r2SCAN run on TmPt2Si2 (space group I4/mmm), (103)-oriented surface finished: γ_surf = 1.21 J/m²
r²SCAN+rVV10 run on cubic lithium zinc antimonide, (211)-oriented surface finished: γ_surf = 0.68 J/m²